First-principles data

SnAuAs, (11-20) surface slab, slab thickness of about 8 Å, indexed in the ordered cell, Au atoms nearest the surface replaced with Li
functional: HSE
calculated band gap: 0.0 eV

Ni2H (P-3m1)
functional: HSE12s
calculated band gap: 0.0 eV